Calculated properties

When ThLiKTe₃ (Cmcm, no. 63) is calculated with r2SCAN+rVV10, the electron band mass is 0.71 m_0.
We ran r2SCAN + SOC on La₄N₂S₃ (C2/c, no. 15) and found that its spin splitting ΔE_VB is 0.00 meV, its valence-band spin-splitting constant is 0.00 eV Å, its magnitude of the conduction-band spin splitting is 0.00 meV and its spin-splitting parameter α of the conduction band is 0.00 eV Å.
When K3ErSi3O8(OH)2 (Pnma) is calculated with r2SCAN, the V_zz(H) is 2.63 ×10²¹ V/m², the H quadrupolar asymmetry parameter η_Q is 0.07, the H quadrupolar coupling magnitude is 0.182 MHz and the highest pure quadrupole resonance frequency of hydrogen is 0.139 MHz.
When GaMnYO₅ (Pbam, no. 55) is calculated with r2SCAN+U, the magnetic polarization J is 0.40 T.